Computed values

| Crystal | System | Functional | Remark | Result |
|---|---|---|---|---|
| bare TiN(100) | reaction [C6H6N]* + ZrCp(NMe2)3 → NMe2* + [C6H6N]Zr(C5H5)(NMe2)2* (ZrCp(NMe2)3 = (cyclopentadienyl)tris(dimethylamido)zirconium) at a full inhibitor layer of aniline (bound by aniline → C6H6N* + ½ H2; 4.5 per nm²), less one molecule per cell,, 1.78 nm² cell | r²SCAN+rVV10 | - | QTAIM charge of the reacting Ti atom at the transition state 1.96 e; QTAIM charge of the reacting Zr atom at the transition state 2.22 e |
| amino-functionalized HfO2(001) (monoclinic phase, μ-NH2 coverage 3.8/nm², μ-OH coverage 3.8/nm²) | reaction MoF6 → MoF5* + F*, 1.06 nm² cell, gas at 10 Pa | transition-state theory on HSE06-D3(BJ)//r²SCAN+rVV10 | r2SCAN+rVV10 missed its lab check on sticking probabilities; includes a surface proton's move; other bonds change too; the slab has a lower form | Arrhenius E_a of the reaction from the adsorbed state at 250 °C 0.26 eV; log10[k(250 °C)/s⁻¹] for the adsorbed precursor state reacting 10.2; base-10 logarithm of the per-site forward rate in s⁻¹ at 250 °C, assuming no reverse reaction 4.2 |
| bare W(110) | HfCl4 adsorbed on a full inhibitor layer of octylphosphonic acid (bound by OctPO3H2 → PC8H18O3* + ½ H2; 5.4 per nm²), 1.48 nm² cell | r²SCAN+rVV10 | not checked against measurements | ΔE_ads for the molecularly adsorbed state (negative = stable) -0.47 eV |
| clean Ru(0001) | reaction C8H20NSi* → CH2* + C7H18NSi* at a full inhibitor layer of butyl(dimethylamino)dimethylsilane (bound by SiMe2(nBu)(NMe2) → SiC8H20N* + ½ H2; 1.9 per nm²), 1.57 nm² cell | transition-state theory on optB88-vdW//r²SCAN+rVV10 | r2SCAN+rVV10 missed its lab check on layers' densities and losses; faster ways of decomposing weren't searched; the product can fall back, so it assumes a further step that takes 1 s; the products may lie far above their lowest places; with estimated vibrations | log10 of net reaction events per site per second at 150 °C, disregarding competing reactions 2.5; log10 of net reaction events per site per second at 250 °C, disregarding competing reactions 1.9; log10 of net reaction events per site per second at 350 °C, disregarding competing reactions 1.4; log10 of net reaction events per site per second at 450 °C, disregarding competing reactions 1.1 |